Compound & Theory & Theoretical band gap [eV] \\
\hline
majindeite (Mg2Mo3O8) & HSE06 & 2.98 \\